Calculated properties

## MgZrRhGa (#216)
MS0 results
mean atomic volume: 17 Å^3/atom

## Heusler NbCo₂Al (#225)
PBEsol results
mean atomic volume: 13 Å^3/atom

## Ir₅Ni (#6)
PBEsol results
mean atomic volume: 14 Å^3/atom

## IrAlO4 (P21/c)
mBEEF results
mean atomic volume: 10 Å^3/atom

## La₃Mn₂N₅ (#71)
r2SCAN results
remark: not the ground state; doubtful
mean atomic volume: 15 Å^3/atom

## Li₂HgHF₆ (#12)
r2SCAN results
mean atomic volume: 11 Å^3/atom

## Ba₂Sr₂TiCoO₈ (#38)
PET-OMat-S (machine-learned potential) results
mean atomic volume: 14 Å^3/atom

## HfTiNi₂Si₂ (#38)
PBEsol results
mean atomic volume: 14 Å^3/atom

## Ta₄ReMo₂Ir (#47)
HSE06 results
mean atomic volume: 16 Å^3/atom

## Sr₂MgS₂Br₂ (#139)
PBEsol results
mean atomic volume: 26 Å^3/atom

## Sc6Ru4Ir (Imm2)
r²SCAN+SOC results
mean atomic volume: 18 Å^3/atom

## Ag2CuNTe4 (P-421m)
PET-MAD-S 1.6 (machine-learned potential) results
mean atomic volume: 26 Å^3/atom